{"formula": "Cs2SiS3", "sg": "No. 12", "xc": "DFT (PBE)", "magnetic moment [μB/atom]": 0.00}
{"formula": "CoRhPdZn", "sg": "F-43m", "xc": "r2SCAN meta-GGA", "magnetic moment [μB/atom]": 0.00}
{"formula": "PtAlSn", "sg": "No. 216", "xc": "r2SCAN meta-GGA", "magnetic moment [μB/atom]": 0.00}
{"formula": "MgZr2Ru", "sg": "P4/mmm", "xc": "DFT (PBEsol)", "magnetic moment [μB/atom]": 0.00}
{"formula": "TaNb2S6", "sg": "No. 162", "xc": "DFT (PBE)", "magnetic moment [μB/atom]": 0.00}
{"formula": "DyPt2ZnSi", "sg": "P4/nmm", "xc": "DFT (PBE)", "remark": "4f moments left out", "magnetic moment [μB/atom]": 0.00}
{"formula": "La2CoAlO6", "sg": "No. 225", "xc": "r2SCAN+U", "magnetic moment [μB/atom]": 0.00}
{"formula": "Mn2Fe3CoB2", "sg": "No. 38", "xc": "r2SCAN meta-GGA", "magnetic moment [μB/atom]": 1.76}
{"formula": "Ta2CCl2", "sg": "No. 164", "xc": "r2SCAN+rVV10", "magnetic moment [μB/atom]": 0.00}
{"formula": "CuNbCl6", "sg": "No. 146", "xc": "r2SCAN+rVV10", "magnetic moment [μB/atom]": 0.00}
{"formula": "Hf2SbS5Br", "sg": "No. 11", "xc": "DFT (PBE)", "magnetic moment [μB/atom]": 0.00}
{"formula": "BaSrSiO4", "sg": "P3m1", "xc": "r2SCAN meta-GGA", "magnetic moment [μB/atom]": 0.00}
{"formula": "Ba3La2Cu4O10", "sg": "No. 107", "xc": "r2SCAN meta-GGA", "magnetic moment [μB/atom]": 0.00}
{"formula": "LaLuS3", "sg": "No. 62", "xc": "r2SCAN+rVV10", "magnetic moment [μB/atom]": 0.00}
{"formula": "NaGaGe2O6", "sg": "C2/c", "xc": "r2SCAN+rVV10", "magnetic moment [μB/atom]": 0.00}
{"formula": "TiCoAl2", "sg": "No. 63", "xc": "r2SCAN meta-GGA", "magnetic moment [μB/atom]": 0.00}